Computed values

DFT (r2SCAN) gives La$_5$Bi$_2$O$_{12}$(100) surface [C2/m] (terminated by 2 O over 2 O and 2 La) an electron work function of 5.93 eV. DFT (r2SCAN) gives TiAl$_3$(101) surface [I4/mmm] (terminated by half a plane of Al over Al, Ti, Al and Ti) an electron work function of 4.36 eV. DFT (r2SCAN) predicts that Fe$_2$Pt$_3$(010) surface [Fdd2] (terminated by Pt over Fe) has an electron work function of 4.51 eV. DFT (r2SCAN) predicts that the (110) surface of Fe5Ga [Cmmm] (ending in half a plane of Ga over Fe) has an electron work function of 4.46 eV. DFT (r2SCAN) gives LiRhGa$_2$(111) surface [Fm$\bar{3}$m] (terminated by Li over Ga) an electron work function of 2.83 eV. DFT (r2SCAN) predicts that CaCuAuSi$_2$(112) surface [I$\bar{4}$m2] (terminated by Si over CaCuAu) has an electron work function of 4.33 eV. DFT (r2SCAN) gives YCo$_2$Al$_{10}$(111) surface [Cmcm] (terminated by Al over 2 Al) an electron work function of 4.04 eV. DFT (r2SCAN) predicts that the (110) surface of CaFe4Al8 [I4/mmm] (ending in half a plane of CaFe2 over 2 Al) has an electron work function of 3.27 eV. DFT (r2SCAN) gives the (101) surface of HfTiPd2Cu2In2 [P-4m2] (ending in 2 In over 2 Pd) an electron work function of 4.17 eV. DFT (r2SCAN) predicts that TiFePt$_2$(112) surface [I4/mmm] (terminated by TiFePt$_2$ over TiFePt$_2$) has an electron work function of 4.60 eV. DFT (r2SCAN) gives the (100) surface of Mg2TiIr5B2 [P4/mbm] (ending in Mg over Ir) an electron work function of 4.51 eV. DFT (r2SCAN) gives EuAl$_2$Ge$_2$(0001) surface [P$\bar{3}$m1] (terminated by Al over Ge) an electron work function of 4.29 eV. DFT (r2SCAN) predicts that the (101) surface of ZrPd2Pt5 [I4/mmm] (ending in Pt over Pt and Pt) has an electron work function of 5.24 eV. DFT (r2SCAN) gives the (0001) surface of CePtAl4Ge2 [R-3m] (ending in Al over Pt) an electron work function of 4.51 eV. DFT (r2SCAN) gives the (011) surface of Sr2Pt2Cd [Immm] (ending in Pt over Sr) an electron work function of 2.87 eV. DFT (r2SCAN) gives TmCr$_4$Al$_8$(110) surface [I4/mmm] (terminated by 2 Cr over 2 Al) an electron work function of 4.09 eV. DFT (r2SCAN) predicts that Sr$_3$Al$_2$NbO$_9$(0001) surface [P$\bar{3}$m1] (terminated by SrO$_3$ over Nb) has an electron work function of 5.59 eV. DFT (r2SCAN) gives the (011) surface of BaNi2Ge [Pmmn] (ending in Ba over Ni) an electron work function of 2.59 eV. DFT (r2SCAN) predicts that Na$_2$Pd$_3$O$_4$(011) surface [Immm] (terminated by half a plane of Pd over O) has an electron work function of 4.25 eV. DFT (r2SCAN) predicts that the (010) surface of Sc5SiSe5 [C2/m] (ending in Sc5SiSe5 over Sc5SiSe5) has an electron work function of 3.88 eV. DFT (r2SCAN) predicts that the (110) surface of Nb3Ru5B2 [P4/mbm] (ending in half a plane of Ru over B) has an electron work function of 4.16 eV. DFT (r2SCAN) gives Cr$_5$B$_2$P(101) surface [I4/mcm] (terminated by Cr over B) an electron work function of 4.21 eV. DFT (r2SCAN) predicts that Zr$_5$ZnSb$_3$(10$\bar{1}$1) surface [P6$_3$/mcm] (terminated by Zr over Sb) has an electron work function of 3.57 eV. r²SCAN+rVV10 predicts that SmTe$_2$(111) surface [P4/nmm] (terminated by Sm over Te) has an electron work function of 4.47 eV. DFT (r2SCAN) gives MAX-phase Nb$_2$GaC(10$\bar{1}$0) surface (terminated by Nb$_2$Ga over Nb$_2$Ga) an electron work function of 3.99 eV. DFT (r2SCAN) predicts that PdBe$_5$(111) surface [F$\bar{4}$3m] (terminated by Be over Be and Pd) has an electron work function of 5.29 eV. DFT (r2SCAN) predicts that La$_2$ZnAl(001) surface [P4/mmm] (terminated by half a plane of Zn over La) has an electron work function of 3.73 eV. DFT (r2SCAN) gives the (001) surface of HfNiZn5 [P4/mmm] (ending in HfZn over 2 Zn) an electron work function of 3.65 eV. DFT (r2SCAN) gives Y$_5$Ta$_2$O$_{12}$(001) surface [C2/m] (terminated by Y over 2 O) an electron work function of 2.54 eV. DFT (r2SCAN) gives SrPd$_5$(10$\bar{1}$1) surface [P6/mmm] (terminated by half a plane of Pd over SrPd$_2$) an electron work function of 3.93 eV. DFT (r2SCAN) predicts that monoclinic BaIrO$_3$(010) surface [C2/m] (terminated by half a plane of O over BaIrO) has an electron work function of 4.47 eV. DFT (r2SCAN) predicts that Y$_4$ZrN$_5$(100) surface [I4/m] (terminated by half a plane of ZrN over YN) has an electron work function of 1.87 eV.